Computed values

Co at the Ir(111)/α-quartz SiO2(0001) coincidence interface with O-terminated SiO2, most stable site, one solute atom per 0.83 nm², matched at 13:4 surface cells, rotated by 13.9°, SiO2 strained by -0.4% and -0.4%
functional: DFT-r2SCAN
remark: an idealized interface, with no sites tried inside the SiO2; the partner has distorted
Bader charge of the Co solute: 1.34 e
Hirshfeld magnetic moment of the Co solute: 2.57 μB